Relaxed structures from a DFT study of Na on Zn's site next to Na on Zn's site in ZnO (P63mc)

They can include metastable forms and reference structures, such as a clean host or a free molecule. Learned potentials proposed many of the starting structures, and made any amorphous part.

A periodic cell (Na2O150Zn148, charge -1, net moment 1 μB), relaxed in HSE06:
300
Lattice="16.2469 0 0 -8.1234 14.0702 0 0 0 15.663" pbc="T T T"
Zn 9.748 1.882 0.005
Zn -1.648 4.715 0.002
Zn 1.624 4.703 0
Zn 4.896 4.715 0.002
Zn -3.252 7.49 0.006
Zn 0 7.511 0
Zn 3.249 7.511 0
Zn 6.5 7.49 0.006
Zn 1.624 10.319 -0.001
Zn 0.017 13.134 0.006
Zn 3.231 13.134 0.006
Zn -0.139 1.975 0.058
Zn 3.388 1.975 0.058
O -0.021 1.899 2.018
O 3.27 1.899 2.018
O 6.504 1.88 1.988
O 9.748 1.881 1.991
O 12.992 1.88 1.988
O -1.63 4.697 1.99
O 1.624 4.695 1.991
O 4.878 4.697 1.99
O 8.125 4.691 1.985
O 11.371 4.691 1.985
O -3.251 7.501 1.992
O -0.001 7.505 1.988
O 3.249 7.505 1.988
O 6.5 7.501 1.992
O 9.748 7.504 1.98
O -4.871 10.318 1.978
O -1.622 10.318 1.981
O 1.624 10.319 1.988
O 4.87 10.318 1.981
O 8.119 10.318 1.978
O -3.237 13.137 1.985
O 0.006 13.136 1.994
O 3.242 13.136 1.994
O 6.485 13.137 1.985
O -6.499 13.161 2.121
Zn 1.624 0.949 2.626
Zn 4.886 0.928 2.622
Zn 8.125 0.94 2.613
Zn 11.37 0.94 2.613
Zn 14.609 0.928 2.622
Zn -0.003 3.776 2.632
Zn 3.252 3.776 2.632
Zn 6.501 3.754 2.611
Zn 9.748 3.756 2.612
Zn 12.994 3.754 2.611
Zn -1.626 6.573 2.615
Zn 1.624 6.573 2.611
Zn 4.875 6.573 2.615
Zn 8.127 6.568 2.607
Zn 11.368 6.568 2.607
Zn -3.252 9.386 2.599
Zn -0.002 9.383 2.607
Zn 3.25 9.383 2.607
Zn 6.501 9.386 2.599
Zn 9.748 9.39 2.589
Zn -4.884 12.207 2.595
Zn -1.623 12.193 2.603
Zn 1.624 12.192 2.616
Zn 4.872 12.193 2.603
Zn 8.132 12.207 2.595
O 4.877 0.944 4.605
O 8.125 0.94 4.598
O 11.37 0.94 4.598
O 14.618 0.944 4.605
O 1.624 0.966 4.618
O -0.003 3.762 4.611
O 3.252 3.762 4.611
O 6.501 3.755 4.595
O 9.748 3.753 4.598
O 12.995 3.755 4.595
O -1.624 6.568 4.598
O 1.624 6.57 4.596
O 4.872 6.568 4.598
O 8.123 6.564 4.593
O 11.372 6.564 4.593
O -3.245 9.377 4.587
O 0.002 9.379 4.594
O 3.247 9.379 4.594
O 6.494 9.377 4.587
O 9.748 9.376 4.581
O -4.862 12.19 4.601
O -1.618 12.194 4.59
O 1.624 12.193 4.6
O 4.866 12.194 4.59
O 8.11 12.19 4.601
Zn -0.003 1.881 5.234
Zn 3.251 1.881 5.234
Zn 6.502 1.88 5.222
Zn 9.748 1.878 5.224
Zn 12.993 1.88 5.222
Zn -1.632 4.695 5.228
Zn 1.624 4.697 5.23
Zn 4.88 4.695 5.228
Zn 8.124 4.692 5.224
Zn 11.371 4.692 5.224
Zn -3.252 7.506 5.215
Zn 0 7.506 5.223
Zn 3.249 7.506 5.223
Zn 6.5 7.506 5.215
Zn 9.748 7.507 5.212
Zn -4.875 10.317 5.202
Zn -1.626 10.319 5.212
Zn 1.624 10.317 5.221
Zn 4.874 10.319 5.212
Zn 8.123 10.317 5.202
Zn -6.499 13.139 5.181
Zn -3.246 13.13 5.212
Zn 0 13.133 5.22
Zn 3.249 13.133 5.22
Zn 6.495 13.13 5.212
O 0.002 1.877 7.216
O 3.247 1.877 7.216
O 6.504 1.88 7.203
O 9.748 1.877 7.207
O 12.992 1.88 7.203
O -1.629 4.69 7.208
O 1.624 4.696 7.207
O 4.877 4.69 7.208
O 8.123 4.689 7.207
O 11.372 4.689 7.207
O -3.25 7.5 7.199
O 0.001 7.504 7.206
O 3.248 7.504 7.206
O 6.498 7.5 7.199
O 9.748 7.497 7.195
O -4.873 10.31 7.187
O -1.622 10.316 7.196
O 1.624 10.317 7.205
O 4.87 10.316 7.196
O 8.121 10.31 7.187
O -6.499 13.137 7.181
O -3.241 13.132 7.194
O 0.002 13.133 7.203
O 3.247 13.133 7.203
O 6.49 13.132 7.194
Zn 4.876 0.936 7.822
Zn 8.122 0.937 7.833
Zn 11.373 0.937 7.833
Zn 14.619 0.936 7.822
Zn 0 3.753 7.833
Zn 3.248 3.753 7.833
Zn 6.499 3.751 7.838
Zn 9.748 3.752 7.835
Zn 12.997 3.751 7.838
Zn -1.626 6.566 7.832
Zn 1.624 6.567 7.839
Zn 4.874 6.566 7.832
Zn 8.124 6.567 7.83
Zn 11.372 6.567 7.83
Zn -3.249 9.38 7.818
Zn -0.002 9.38 7.832
Zn 3.25 9.38 7.832
Zn 6.498 9.38 7.818
Zn 9.748 9.378 7.813
Zn -4.877 12.193 7.8
Zn -1.625 12.192 7.826
Zn 1.624 12.194 7.83
Zn 4.873 12.192 7.826
Zn 8.125 12.194 7.8
Zn 1.624 0.928 7.856
O 1.624 0.925 9.844
O 4.888 0.933 9.794
O 8.126 0.936 9.814
O 11.37 0.936 9.814
O 14.608 0.933 9.794
O 6.499 3.75 9.82
O 12.996 3.75 9.819
O 0.001 3.765 9.806
O 3.248 3.765 9.806
O 9.748 3.751 9.818
O -1.623 6.566 9.813
O 1.624 6.569 9.821
O 4.872 6.566 9.813
O 8.123 6.563 9.812
O 11.372 6.563 9.812
O -3.239 9.371 9.797
O 0.001 9.378 9.814
O 3.247 9.378 9.814
O 6.487 9.371 9.797
O 9.748 9.369 9.79
O -4.857 12.178 9.774
O -1.616 12.187 9.805
O 1.624 12.192 9.812
O 4.865 12.187 9.805
O 8.106 12.178 9.774
Zn 6.495 1.87 10.449
Zn 9.748 1.874 10.442
Zn 13 1.87 10.449
Zn -1.623 4.688 10.446
Zn 1.624 4.686 10.448
Zn 4.871 4.688 10.446
Zn 8.122 4.689 10.445
Zn 11.374 4.689 10.445
Zn -3.25 7.504 10.438
Zn -0.002 7.504 10.443
Zn 3.251 7.504 10.443
Zn 6.499 7.504 10.438
Zn 9.748 7.506 10.442
Zn -4.873 10.311 10.419
Zn -1.628 10.316 10.439
Zn 1.624 10.318 10.439
Zn 4.877 10.316 10.439
Zn 8.122 10.311 10.419
Zn -6.499 13.087 10.444
Zn -3.252 13.129 10.422
Zn -0.002 13.13 10.44
Zn 3.25 13.13 10.44
Zn 6.501 13.129 10.422
Zn -0.016 1.878 10.453
Zn 3.264 1.878 10.453
O 6.542 1.878 12.429
O 9.748 1.877 12.425
O 12.953 1.878 12.429
O -0.165 1.969 12.384
O 3.413 1.969 12.384
O -1.651 4.724 12.426
O 1.624 4.702 12.435
O 4.899 4.724 12.426
O 8.127 4.689 12.429
O 11.369 4.689 12.429
O -3.249 7.492 12.419
O 0.002 7.511 12.428
O 3.246 7.511 12.428
O 6.497 7.492 12.419
O 9.748 7.488 12.423
O -4.851 10.238 12.385
O 8.099 10.238 12.385
O -1.619 10.314 12.423
O 1.624 10.317 12.423
O 4.867 10.314 12.423
O -6.499 12.877 12.365
O -3.224 13.134 12.396
O 0.008 13.127 12.422
O 3.241 13.127 12.422
O 6.472 13.134 12.396
Na 1.624 0.881 12.947
Zn 4.897 0.936 13.036
Zn 14.599 0.936 13.036
Zn 6.497 3.748 13.044
Zn 9.748 3.75 13.047
Zn 12.999 3.748 13.044
Zn -0.021 3.767 13.034
Zn 3.27 3.767 13.034
Zn 8.122 6.566 13.047
Zn 11.374 6.566 13.047
Zn 9.748 9.382 13.035
Zn -4.844 12.132 13.021
Zn 8.092 12.132 13.021
Zn 8.137 0.926 13.052
Zn 11.358 0.926 13.052
Zn -1.626 6.581 13.053
Zn 1.624 6.571 13.054
Zn 4.874 6.581 13.053
Zn -3.238 9.365 13.055
Zn 0.001 9.385 13.053
Zn 3.247 9.385 13.053
Zn 6.486 9.365 13.055
Zn -1.626 12.193 13.051
Zn 1.624 12.189 13.051
Zn 4.875 12.193 13.051
O 4.894 0.939 15.046
O 8.137 0.937 15.042
O 11.359 0.937 15.042
O 14.601 0.94 15.046
O -0.016 3.798 15.039
O 3.265 3.798 15.039
O 6.502 3.752 15.04
O 9.748 3.751 15.037
O 12.994 3.752 15.04
O -1.621 6.574 15.041
O 1.624 6.575 15.042
O 4.869 6.574 15.041
O 8.124 6.559 15.038
O 11.371 6.559 15.038
O -3.217 9.338 15.037
O 6.465 9.338 15.037
O 0.007 9.379 15.038
O 3.242 9.379 15.038
O 9.748 9.374 15.03
O -4.673 12.083 14.951
O 7.922 12.083 14.951
O -1.571 12.189 15.033
O 1.624 12.189 15.037
O 4.82 12.189 15.033
O 1.624 1.208 15.217
Zn -4.849 10.302 15.641
Zn 8.098 10.302 15.641
Na -6.499 13.048 15.577
Zn -3.221 13.11 15.65
Zn 6.469 13.11 15.65
Zn 6.522 1.875 15.661
Zn 12.974 1.875 15.661
Zn 8.127 4.689 15.659
Zn 11.368 4.689 15.659
Zn 9.748 7.509 15.652
Zn -1.626 10.32 15.651
Zn 4.874 10.32 15.651

A periodic cell (Na2O150Zn148, charge -2), relaxed in HSE06:
300
Lattice="16.2469 0 0 -8.1234 14.0702 0 0 0 15.663" pbc="T T T"
Zn 9.748 1.882 0.007
Zn -1.639 4.699 0.002
Zn 4.888 4.699 0.002
Zn 8.126 4.689 0
Zn 11.369 4.689 0
Zn -3.25 7.487 0.009
Zn 0.001 7.501 -0.001
Zn 3.248 7.501 -0.001
Zn 6.499 7.487 0.009
Zn 1.624 10.318 0.001
Zn 0.011 13.138 0.006
Zn 3.237 13.138 0.006
O -0.041 1.906 2.025
O 3.29 1.906 2.025
O 6.514 1.881 1.99
O 9.748 1.881 1.995
O 12.981 1.881 1.99
O -1.639 4.704 1.994
O 1.624 4.7 1.985
O 4.887 4.704 1.994
O 8.128 4.692 1.989
O 11.368 4.692 1.989
O -3.252 7.499 1.997
O -0.001 7.508 1.99
O 3.25 7.508 1.99
O 6.501 7.499 1.997
O 9.748 7.501 1.986
O -4.866 10.304 1.983
O -1.62 10.315 1.985
O 1.624 10.319 1.991
O 4.869 10.315 1.985
O 8.115 10.304 1.983
O -3.232 13.131 1.984
O 0.009 13.134 1.995
O 3.239 13.134 1.995
O 6.48 13.131 1.984
O -6.499 13.116 2.207
Zn 1.624 0.947 2.52
Zn 4.879 0.934 2.603
Zn 8.125 0.938 2.612
Zn 11.37 0.938 2.612
Zn 14.617 0.934 2.603
Zn -0.004 3.764 2.607
Zn 3.252 3.764 2.607
Zn 6.5 3.752 2.608
Zn 9.748 3.754 2.615
Zn 12.996 3.752 2.608
Zn -1.624 6.571 2.614
Zn 1.624 6.567 2.603
Zn 4.873 6.571 2.614
Zn 8.126 6.567 2.611
Zn 11.369 6.567 2.611
Zn -3.248 9.381 2.603
Zn -0.001 9.381 2.609
Zn 3.249 9.381 2.609
Zn 6.497 9.381 2.603
Zn 9.748 9.39 2.594
Zn -4.868 12.194 2.605
Zn -1.623 12.194 2.601
Zn 1.624 12.191 2.617
Zn 4.871 12.194 2.601
Zn 8.117 12.194 2.605
O 4.887 0.939 4.598
O 8.129 0.938 4.6
O 11.366 0.938 4.6
O 14.608 0.939 4.598
O 1.624 0.968 4.575
O -0.006 3.77 4.599
O 3.255 3.77 4.599
O 6.505 3.756 4.596
O 9.748 3.753 4.603
O 12.991 3.756 4.596
O -1.624 6.571 4.601
O 1.624 6.575 4.592
O 4.873 6.571 4.601
O 8.124 6.563 4.599
O 11.372 6.563 4.599
O -3.242 9.372 4.593
O 0.002 9.38 4.597
O 3.246 9.38 4.597
O 6.491 9.372 4.593
O 9.748 9.372 4.587
O -4.846 12.177 4.615
O -1.611 12.19 4.591
O 1.624 12.191 4.603
O 4.859 12.19 4.591
O 8.095 12.177 4.615
Zn -6.499 13.146 5.125
Zn 0.005 1.876 5.188
Zn 3.244 1.876 5.188
Zn 6.501 1.879 5.215
Zn 9.748 1.877 5.227
Zn 12.994 1.879 5.215
Zn -1.63 4.692 5.218
Zn 1.624 4.694 5.21
Zn 4.878 4.692 5.218
Zn 8.124 4.691 5.227
Zn 11.372 4.691 5.227
Zn -3.251 7.503 5.221
Zn 0.001 7.505 5.223
Zn 3.248 7.505 5.223
Zn 6.499 7.503 5.221
Zn 9.748 7.505 5.218
Zn -4.874 10.312 5.21
Zn -1.625 10.318 5.216
Zn 1.624 10.316 5.225
Zn 4.874 10.318 5.216
Zn 8.122 10.312 5.21
Zn -3.241 13.132 5.208
Zn 0.001 13.133 5.222
Zn 3.248 13.133 5.222
Zn 6.489 13.132 5.208
O -6.499 13.135 7.146
O -0.002 1.878 7.182
O 3.25 1.878 7.182
O 6.508 1.882 7.198
O 9.748 1.877 7.211
O 12.987 1.882 7.198
O -1.633 4.693 7.201
O 1.624 4.699 7.191
O 4.881 4.693 7.201
O 8.125 4.689 7.211
O 11.371 4.689 7.211
O -3.25 7.5 7.205
O 0 7.504 7.208
O 3.248 7.504 7.208
O 6.498 7.5 7.205
O 9.748 7.496 7.202
O -4.873 10.305 7.194
O -1.621 10.315 7.201
O 1.624 10.317 7.21
O 4.869 10.315 7.201
O 8.121 10.305 7.194
O -3.237 13.13 7.19
O 0.003 13.132 7.207
O 3.246 13.132 7.207
O 6.485 13.13 7.19
Zn 1.624 0.928 7.809
Zn 4.872 0.939 7.804
Zn 8.12 0.938 7.836
Zn 11.375 0.938 7.836
Zn 14.623 0.939 7.804
Zn 0.002 3.749 7.81
Zn 3.246 3.749 7.81
Zn 6.496 3.75 7.837
Zn 9.748 3.751 7.84
Zn 12.999 3.75 7.838
Zn -1.624 6.563 7.835
Zn 1.624 6.562 7.838
Zn 4.873 6.563 7.835
Zn 8.123 6.566 7.836
Zn 11.373 6.566 7.836
Zn -3.249 9.381 7.827
Zn -0.002 9.379 7.837
Zn 3.25 9.379 7.837
Zn 6.498 9.381 7.827
Zn 9.748 9.379 7.822
Zn -4.883 12.2 7.784
Zn -1.626 12.193 7.831
Zn 1.624 12.194 7.836
Zn 4.875 12.193 7.83
Zn 8.131 12.2 7.784
O 1.624 0.93 9.793
O 4.89 0.931 9.773
O 8.125 0.936 9.816
O 11.37 0.936 9.816
O 14.605 0.931 9.773
O 0.002 3.769 9.781
O 3.247 3.769 9.781
O 6.498 3.75 9.818
O 9.748 3.752 9.822
O 12.997 3.75 9.818
O -1.624 6.566 9.815
O 1.624 6.568 9.819
O 4.873 6.566 9.815
O 8.124 6.563 9.818
O 11.372 6.563 9.818
O -3.241 9.373 9.804
O 0.001 9.378 9.819
O 3.248 9.378 9.819
O 6.489 9.373 9.804
O 9.748 9.372 9.798
O -4.859 12.183 9.76
O -1.617 12.187 9.809
O 1.624 12.192 9.819
O 4.865 12.187 9.809
O 8.108 12.183 9.76
Zn -0.008 1.876 10.429
Zn 3.257 1.876 10.429
Zn 9.748 1.873 10.448
Zn -1.614 4.681 10.448
Zn 1.624 4.677 10.445
Zn 4.863 4.681 10.448
Zn 8.118 4.687 10.45
Zn 11.377 4.687 10.45
Zn -3.248 7.504 10.445
Zn -0.001 7.5 10.448
Zn 3.249 7.5 10.448
Zn 6.497 7.504 10.445
Zn 9.748 7.509 10.449
Zn -4.875 10.325 10.424
Zn -1.629 10.318 10.447
Zn 1.624 10.317 10.446
Zn 4.878 10.318 10.447
Zn 8.124 10.325 10.424
Zn -6.499 13.11 10.433
Zn -3.259 13.135 10.421
Zn -0.004 13.132 10.447
Zn 3.253 13.132 10.447
Zn 6.507 13.135 10.421
Zn 6.486 1.868 10.45
Zn 13.009 1.868 10.45
O -0.181 1.977 12.339
O 3.43 1.977 12.339
O -6.499 12.903 12.342
O 6.543 1.878 12.426
O 9.748 1.876 12.43
O 12.952 1.878 12.426
O -1.649 4.724 12.422
O 1.624 4.696 12.426
O 4.898 4.724 12.422
O 8.127 4.69 12.431
O 11.369 4.69 12.431
O -3.248 7.496 12.424
O 0.003 7.509 12.432
O 3.245 7.509 12.432
O 6.497 7.496 12.424
O 9.748 7.491 12.429
O -4.854 10.251 12.389
O -1.618 10.316 12.429
O 1.624 10.316 12.429
O 4.867 10.316 12.429
O 8.102 10.251 12.389
O -3.227 13.136 12.393
O 0.007 13.127 12.428
O 3.242 13.127 12.428
O 6.476 13.136 12.393
Na 1.624 0.924 13.046
Zn 4.881 0.943 13.045
Zn 14.615 0.943 13.045
Zn 6.49 3.747 13.046
Zn 13.005 3.747 13.046
Zn 9.748 9.39 13.039
Zn -4.864 12.159 13.033
Zn 8.113 12.159 13.033
Zn 8.132 0.929 13.06
Zn 11.363 0.929 13.06
Zn -0.016 3.747 13.05
Zn 3.264 3.747 13.05
Zn 9.748 3.75 13.051
Zn -1.625 6.574 13.059
Zn 1.624 6.557 13.059
Zn 4.873 6.574 13.059
Zn 8.121 6.567 13.052
Zn 11.375 6.567 13.052
Zn -3.244 9.372 13.06
Zn 0 9.382 13.059
Zn 3.249 9.382 13.059
Zn 6.493 9.372 13.06
Zn -1.636 12.199 13.056
Zn 1.624 12.19 13.058
Zn 4.884 12.199 13.056
O 4.9 0.945 15.04
O 8.135 0.941 15.047
O 11.36 0.941 15.047
O 14.595 0.945 15.04
O -0.03 3.806 15.036
O 3.278 3.806 15.036
O 6.51 3.756 15.039
O 9.748 3.752 15.04
O 12.986 3.756 15.039
O -1.625 6.573 15.044
O 1.624 6.571 15.044
O 4.873 6.573 15.044
O 8.126 6.56 15.042
O 11.37 6.56 15.042
O -3.217 9.335 15.04
O 6.466 9.335 15.04
O 0.006 9.378 15.044
O 3.243 9.378 15.044
O 9.748 9.369 15.033
O -4.677 12.074 14.955
O 7.925 12.074 14.955
O -1.576 12.19 15.037
O 1.624 12.19 15.042
O 4.824 12.19 15.037
O 1.624 1.114 15.209
Zn 1.624 4.67 15.647
Zn -4.852 10.303 15.645
Zn 8.101 10.303 15.645
Na -6.499 13.09 15.638
Zn -3.239 13.128 15.642
Zn 6.487 13.128 15.642
Zn -0.003 1.898 15.661
Zn 3.252 1.898 15.661
Zn 6.501 1.877 15.661
Zn 12.994 1.877 15.661
Zn 9.748 7.508 15.658
Zn -1.629 10.323 15.653
Zn 4.878 10.323 15.653

A periodic cell (Na2O150Zn148, charge -1, net moment 1 μB), relaxed in DD-r2SCAN (23.1% exact exchange):
300
Lattice="16.1289 0 0 -8.0644 13.968 0 0 0 15.5288" pbc="T T T"
Zn 9.677 1.869 0.003
Zn -1.637 4.682 -0.001
Zn 4.861 4.682 -0.001
Zn -3.229 7.434 0.005
Zn 6.454 7.434 0.005
Zn 0.018 13.039 0.006
Zn 3.206 13.039 0.006
Zn -0.147 1.963 0.051
Zn 3.371 1.963 0.051
O -0.021 1.885 1.996
O 3.245 1.885 1.996
O 6.456 1.866 1.97
O 9.677 1.867 1.974
O 12.898 1.866 1.97
O -1.618 4.662 1.972
O 1.612 4.661 1.973
O 4.843 4.662 1.972
O 8.065 4.656 1.967
O 11.288 4.656 1.967
O -3.228 7.445 1.976
O 6.452 7.445 1.976
O 9.677 7.447 1.962
O -0.001 7.45 1.971
O 3.226 7.45 1.971
O -4.835 10.241 1.961
O -1.61 10.242 1.964
O 1.612 10.244 1.971
O 4.834 10.242 1.964
O 8.06 10.241 1.961
O -3.212 13.042 1.969
O 0.007 13.041 1.977
O 3.218 13.041 1.977
O 6.436 13.042 1.969
O -6.452 13.067 2.088
Zn 1.612 0.943 2.595
Zn 4.849 0.922 2.597
Zn 8.066 0.933 2.589
Zn 11.288 0.933 2.589
Zn 14.504 0.922 2.597
Zn -0.003 3.748 2.607
Zn 3.228 3.748 2.607
Zn 6.454 3.727 2.586
Zn 9.677 3.728 2.588
Zn 12.9 3.727 2.586
Zn -1.614 6.524 2.59
Zn 1.612 6.525 2.587
Zn 4.839 6.524 2.59
Zn 8.068 6.519 2.583
Zn 11.285 6.519 2.583
Zn -3.228 9.316 2.574
Zn -0.002 9.314 2.583
Zn 3.226 9.314 2.583
Zn 6.453 9.316 2.574
Zn 9.677 9.32 2.564
Zn -4.85 12.118 2.562
Zn -1.611 12.103 2.579
Zn 1.612 12.103 2.592
Zn 4.835 12.103 2.579
Zn 8.074 12.118 2.562
O -3.221 9.308 4.547
O 6.446 9.308 4.547
O 9.677 9.306 4.54
O 4.842 0.937 4.564
O 8.066 0.933 4.558
O 11.287 0.933 4.558
O 14.512 0.937 4.564
O 1.612 0.959 4.572
O -0.003 3.734 4.57
O 3.228 3.734 4.57
O 6.453 3.728 4.555
O 9.677 3.726 4.558
O 12.9 3.728 4.555
O -1.612 6.519 4.559
O 1.612 6.521 4.556
O 4.836 6.519 4.559
O 8.064 6.515 4.553
O 11.289 6.515 4.553
O 0.002 9.311 4.554
O 3.223 9.311 4.554
O -4.827 12.102 4.554
O -1.606 12.105 4.551
O 1.612 12.104 4.561
O 4.83 12.105 4.551
O 8.052 12.102 4.554
Zn -6.452 13.043 5.128
Zn -0.002 1.867 5.185
Zn 3.227 1.867 5.185
Zn 6.454 1.866 5.175
Zn 9.677 1.864 5.178
Zn 12.899 1.866 5.175
Zn -1.62 4.659 5.181
Zn 1.612 4.662 5.182
Zn 4.845 4.659 5.181
Zn 8.065 4.657 5.178
Zn 11.289 4.657 5.178
Zn -3.229 7.45 5.168
Zn 0 7.451 5.176
Zn 3.225 7.451 5.176
Zn 6.453 7.45 5.168
Zn 9.677 7.451 5.165
Zn -4.84 10.243 5.151
Zn -1.614 10.243 5.165
Zn 1.612 10.242 5.175
Zn 4.838 10.243 5.165
Zn 8.064 10.243 5.151
Zn -3.224 13.034 5.162
Zn 0 13.038 5.173
Zn 3.225 13.038 5.173
Zn 6.448 13.034 5.162
O 6.456 1.866 7.14
O 9.677 1.863 7.146
O 12.897 1.866 7.14
O -1.617 4.656 7.146
O 1.612 4.661 7.145
O 4.842 4.656 7.146
O 8.064 4.654 7.146
O 11.289 4.654 7.146
O -3.226 7.444 7.136
O 0 7.449 7.145
O 3.224 7.449 7.145
O 6.451 7.444 7.136
O 9.677 7.442 7.133
O -4.838 10.234 7.121
O -1.61 10.241 7.133
O 1.612 10.241 7.144
O 4.834 10.241 7.133
O 8.062 10.234 7.121
O -6.452 13.042 7.113
O -3.218 13.036 7.129
O 0.002 13.038 7.141
O 3.223 13.038 7.141
O 6.442 13.036 7.129
O 0.003 1.862 7.152
O 3.222 1.862 7.152
Zn -3.226 9.311 7.747
Zn 6.451 9.311 7.747
Zn 9.677 9.31 7.741
Zn -4.842 12.105 7.726
Zn 8.067 12.105 7.726
Zn 1.612 0.921 7.784
Zn 4.84 0.929 7.751
Zn 8.063 0.93 7.764
Zn 11.291 0.93 7.764
Zn 14.513 0.929 7.751
Zn 0 3.725 7.763
Zn 3.224 3.725 7.763
Zn 6.451 3.723 7.77
Zn 9.677 3.724 7.767
Zn 12.902 3.723 7.77
Zn -1.614 6.518 7.763
Zn 1.612 6.519 7.77
Zn 4.839 6.518 7.763
Zn 8.064 6.519 7.761
Zn 11.289 6.519 7.761
Zn -0.002 9.312 7.763
Zn 3.227 9.312 7.763
Zn -1.614 12.103 7.755
Zn 1.612 12.105 7.761
Zn 4.838 12.103 7.755
O 4.851 0.927 9.708
O 8.066 0.929 9.73
O 11.287 0.929 9.73
O 14.502 0.927 9.708
O 0.001 3.736 9.722
O 3.224 3.736 9.722
O 6.451 3.722 9.736
O 9.677 3.724 9.735
O 12.902 3.722 9.736
O -1.612 6.518 9.729
O 1.612 6.521 9.737
O 4.837 6.518 9.729
O 8.064 6.515 9.728
O 11.289 6.515 9.728
O -3.216 9.303 9.711
O 0.001 9.31 9.73
O 3.224 9.31 9.73
O 6.44 9.303 9.711
O 9.677 9.301 9.704
O -4.823 12.09 9.685
O -1.605 12.098 9.719
O 1.612 12.103 9.728
O 4.83 12.098 9.719
O 8.047 12.09 9.685
O 1.612 0.917 9.757
Zn -3.227 7.449 10.346
Zn 6.451 7.449 10.346
Zn -4.838 10.237 10.324
Zn -1.618 10.241 10.347
Zn 1.612 10.243 10.347
Zn 4.842 10.241 10.347
Zn 8.063 10.237 10.324
Zn -6.452 12.992 10.349
Zn -3.23 13.034 10.327
Zn -0.003 13.034 10.347
Zn 3.227 13.034 10.347
Zn 6.454 13.034 10.327
Zn -0.015 1.864 10.361
Zn 3.239 1.864 10.361
Zn 6.447 1.856 10.357
Zn 9.677 1.86 10.35
Zn 12.907 1.856 10.357
Zn -1.611 4.653 10.355
Zn 1.612 4.652 10.356
Zn 4.835 4.653 10.355
Zn 8.062 4.655 10.355
Zn 11.291 4.655 10.355
Zn -0.002 7.449 10.351
Zn 3.227 7.449 10.351
Zn 9.677 7.452 10.35
O 6.494 1.863 12.323
O 9.677 1.863 12.318
O 12.859 1.863 12.323
O -0.164 1.954 12.28
O 3.388 1.954 12.28
O -1.638 4.69 12.32
O 1.612 4.671 12.328
O 4.863 4.69 12.32
O 8.067 4.654 12.323
O 11.287 4.654 12.323
O -3.225 7.438 12.312
O 6.45 7.438 12.312
O 9.677 7.434 12.317
O 0.002 7.457 12.321
O 3.223 7.457 12.321
O -4.815 10.163 12.276
O -1.607 10.239 12.316
O 1.612 10.241 12.316
O 4.832 10.239 12.316
O 8.04 10.163 12.276
O -6.452 12.78 12.257
O -3.199 13.037 12.287
O 0.007 13.03 12.315
O 3.217 13.03 12.315
O 6.424 13.037 12.287
Na 1.612 0.872 12.827
Zn 4.862 0.925 12.923
Zn 8.079 0.918 12.938
Zn 11.275 0.918 12.938
Zn 14.491 0.925 12.923
Zn -0.019 3.743 12.921
Zn 3.244 3.743 12.921
Zn 6.448 3.72 12.93
Zn 9.677 3.722 12.933
Zn 12.906 3.72 12.93
Zn -1.613 6.534 12.94
Zn 1.612 6.526 12.94
Zn 4.838 6.534 12.94
Zn 8.062 6.518 12.933
Zn 11.291 6.518 12.933
Zn -3.214 9.296 12.942
Zn 0.001 9.317 12.939
Zn 3.223 9.317 12.939
Zn 6.438 9.296 12.942
Zn 9.677 9.315 12.92
Zn -4.805 12.043 12.905
Zn 8.03 12.043 12.905
Zn -1.614 12.104 12.937
Zn 1.612 12.1 12.937
Zn 4.838 12.104 12.937
O -4.636 11.993 14.822
O 7.861 11.993 14.822
O 4.862 0.931 14.915
O 8.079 0.929 14.913
O 11.275 0.929 14.913
O 14.491 0.931 14.915
O 6.454 3.724 14.911
O 9.677 3.723 14.908
O 12.9 3.724 14.911
O -0.016 3.773 14.91
O 3.241 3.773 14.91
O -1.609 6.528 14.912
O 1.612 6.529 14.914
O 4.834 6.528 14.912
O 8.065 6.51 14.908
O 11.289 6.51 14.908
O -3.194 9.269 14.909
O 0.006 9.312 14.91
O 3.218 9.312 14.91
O 6.419 9.269 14.909
O 9.677 9.304 14.9
O -1.558 12.101 14.904
O 1.612 12.1 14.907
O 4.783 12.101 14.904
O 1.612 1.2 15.075
Na -6.452 12.957 15.424
Zn 6.477 1.861 15.524
Zn 12.876 1.861 15.524
Zn 1.612 4.67 15.526
Zn 8.068 4.654 15.522
Zn 11.286 4.654 15.522
Zn -0.001 7.457 15.527
Zn 3.225 7.457 15.527
Zn 9.677 7.452 15.515
Zn -4.817 10.224 15.506
Zn -1.615 10.245 15.515
Zn 1.612 10.244 15.526
Zn 4.84 10.245 15.515
Zn 8.041 10.224 15.506
Zn -3.195 13.016 15.516
Zn 6.419 13.016 15.516
